gamma′-Co4N | DFT (r2SCAN) | computed energy band gap: 0.00 eV
AlHSe (P-6m2) | r2SCAN+rVV10 | net magnetic moment μ: 0.00 μB/atom
BrCrTe (I4_1md) | r2SCAN+rVV10 | largest atom-resolved magnetic moment: 3.18 μB | saturation magnetization: 0.44 T
FeGaLu (Ama2) | DFT (r2SCAN) | ρ: 9.80 g cm⁻³ | decomposition energy ΔE_d (compound minus competing phases): 107 meV/atom | cohesion energy: 4.30 eV/atom | N(E_F): 0.67 per eV per atom
Hg2Pu (P6/mmm) | hybrid DFT (HSE06) | computed energy band gap: 0.00 eV
CrF5Sc (C2/c) | r2SCAN+rVV10 | average volume per atom: 14.1 Å³ per atom
Be2EuRh2 (I4/mmm) | DFT (PBE) | formation energy from the elements: -0.48 eV/atom
AsCoMn (Pnma) | DFT (r2SCAN) | shear elastic modulus: 67 GPa | Young's modulus E: 161 GPa